Computed values

* MoNiSi (F-43m): BLYP (remark: doubtful: it includes the strain energy of another functional's geometry) ΔH_f 0.13 eV atom⁻¹
* Al1 In3 O6 (Cm, No. 8): HSE06@PBE calculated band gap 2.35 eV
* Ga1 N3 Sc1 Y1 (P3m1, No. 156): LDA calculated largest eigenvalue gap in the neighborhood of the Fermi level 0.680 eV, calculated energy separation between the highest filled and lowest empty states 0.680 eV
* rutile GeO2, neutral Li(i) center, calculated in a cell of 24 atoms: PBE calculated largest eigenvalue gap in the neighborhood of the Fermi level 1.613 eV, calculated energy separation between the highest filled and lowest empty states 0.000 eV [measured: undoped GeO2 (rutile, P42/mnm): band gap 4.68 eV]
* N4 Ti3 Zr1 (110) surface (P4/mmm, No. 123), 8.6 Å thick: PBEsol mean distance to the closest neighbouring atom 2.036 Å, geometric slab thickness excluding atomic radii 6.749 Å, min. internuclear distance 1.927 Å
* Fe1 Mo1 Si2 (001) surface (P2_1, No. 4), 9.4 Å thick: r²SCAN density of states within about 0.2 eV of the Fermi energy 0.568 states/eV per atom, degree of spin polarisation around E_F -20.73 %, largest single-site spin moment (m_max) 2.145 μ_B
* LiBO2 (P21/c), Cl substituting for O (4-fold site), 1 in 16: LDA (remark: doubtful: it includes the strain energy of another functional's geometry) ΔE_sub 5.15 eV
* Hf1 S3 Se1 Zr1 (P3m1, No. 156), Bi(Se) center, on 1 of 4 sublattice sites: PBE+D3(BJ) lattice parameter a 3.616 Å, unit-cell parameter c 11.91 Å, ⟨d_NN⟩ (dopant site, 3-fold coordination) 3.061 Å, atomic volume change ΔΩ/Ω_0 0.771 %